First-principles data

* monoclinic NaAuSe2 in P2_1/c, no. 14: HSE06 hybrid DFT formation energy from the elements -0.56 eV atom⁻¹
* PdRh3Ni in Cm: GGA-PBEsol calculated bandgap energy 0.00 eV
* cubic VCrFe2 in F-43m, no. 216, (110) surface, 4.0 Å slab: r2SCAN meta-GGA (remark: doubtful) calculated bandgap energy 0.00 eV
* tetragonal VMoPt14 in P4/mmm, no. 123, neutral Pt vacancy defect (site 4 of 5), calculated in a cell of 32 atoms: HISS DOS near EF (about ±0.4 eV) 0.532 states/eV per atom, DOS spin polarization near EF 20.74 %, total spin magnetic moment of the cell 0.984 μB, highest spin magnetic moment among all atomic sites 1.996 μB
* orthorhombic Ca3VN3 in Cmcm, no. 63, Sn dopant on a vanadium site, 1 out of 4: r2SCAN meta-GGA total spin magnetic moment of the cell 1 μB, highest spin magnetic moment among all atomic sites 0.120 μB
* trigonal NbTi2C3 in P-3m1, no. 164, (10-10) surface, 10.7 Å slab: rev-vdW-DF2 DOS near EF (about ±0.2 eV) 0.305 states/eV per atom
* alpha-yttrium dicarbide, (001) surface, 12.3 Å slab: r2SCAN+rVV10 work function φ 4.27 eV
* fluorite-type PtSn2: DFT-LDA (remark: doubtful: it includes the strain energy of another functional's geometry) formation energy from the elements -0.48 eV atom⁻¹
* L10 PtHg: GGA-PBEsol formation energy from the elements -0.04 eV atom⁻¹
* orthorhombic Ta5VFeIr in Pmm2, no. 25: r2SCAN+rVV10 formation energy from the elements -0.22 eV atom⁻¹
* rhombohedral Sr2MgV2O8 in R-3m, no. 166: HSE06 hybrid DFT formation energy from the elements -2.75 eV atom⁻¹
* tetragonal Cd2OTe in I-42d, no. 122, (110) surface, 8.2 Å slab: DFT-LDA (remark: doubtful: it includes the strain energy of another functional's geometry) surface energy 0.51 J m-2
* orthorhombic LaNi2GeN in Cmcm, no. 63: vdW-DF-C09 DOS near EF (about ±0.2 eV) 0.584 states/eV per atom
* CoFe2Se4 in C2/m: r2SCAN meta-GGA net magnetization 0.66 Bohr magnetons per atom
* monoclinic WMo2S6 in Cm, no. 8, 2D form, N = 2 layers: GW (G0W0@r2SCAN) calculated minimum vertical band gap 1.872 eV
* GaAl2C in P63/mmc, Sn substituting for Al, 1 in 36: HISS DOS near EF (about ±0.4 eV) 0.124 states/eV per atom
* cubic HfCo5 in F-43m, no. 216, Cu dopant on a Co site (16-fold site), 1 out of 20: DFT-LDA DOS near EF (about ±0.4 eV) 1.355 states/eV per atom, DOS spin polarization near EF -64.17 %, total spin magnetic moment of the cell 23.75 μB, highest spin magnetic moment among all atomic sites 1.635 μB
* monoclinic Ru2PtAg in Cm, no. 8: HSE06 hybrid DFT DOS near EF (about ±0.4 eV) 0.645 states/eV per atom
* MgZnO2 in P3m1: SevenNet-0 (machine-learned potential) cell volume per atom 12.3 Å³/atom
* CaCuO2 in Cmmm, (110) surface, 18.9 Å film: HSE06 hybrid DFT (remark: doubtful: it includes the strain energy of another functional's geometry) surface energy 1.25 J m-2
* cubic HfNH in F-43m, no. 216, (110) surface, 8.7 Å slab: sX-LDA E_vac − E_VBM 5.12 eV
* monoclinic WSb2S in C2/m, no. 12: r2SCAN meta-GGA DOS near EF (about ±0.2 eV) 0.147 states/eV per atom
* orthorhombic Mg2Sc2Ni in Fmmm, no. 69: GGA-PBEsol cell volume per atom 19.8 Å³/atom
* BeAg2SnTe2S2 in C2: HSE06 hybrid DFT cell volume per atom 25.6 Å³/atom